DFT results

Mn3Fe3Ga2 in P-6m2 | DFT (r2SCAN) | average volume per atom: 13.3 A^3/atom
wurtzite AlN in P63mc | Boltzmann equation in r2SCAN | ratio of coherence conductivity κc to total lattice thermal conductivity κL at 300 K (BTE with the r2SCAN functional): 0.03 % | max-to-min anisotropy ratio of the phonon thermal conductivity at 300 K from r²SCAN BTE calculations: 1.12 | smallest principal value of the lattice thermal conductivity tensor at 300 K calculated with the r²SCAN functional: 311.6 W m⁻¹ K⁻¹ | mean fractional phonon linewidth at T = 300 K from r²SCAN Boltzmann transport calculations: 0.19 % | mean κ_lat at T = 300 K obtained by solving the phonon Boltzmann equation with r2SCAN force constants: 336.94 W m⁻¹ K⁻¹ [observed: thermal conductivity = 285 W/(m K) (hexagonal)]
SnNiSc in No. 189 | DFT (r2SCAN) | ΔEf: -0.64 eV/atom
γ-CuI | DD-r2SCANH with spin-orbit coupling | Eg^dir − Eg (DD-r2SCANH): 0.00 eV